Simulation summary

Compound, Symmetry, Theory, G_Hill [GPa], Polycrystalline Young's modulus (Hill) [GPa], Energy difference ΔE with respect to the I-42m phase [meV atom⁻¹]
PbSrSn2O6, Fm-3m, PBE, 83.79, 210.6, 34.02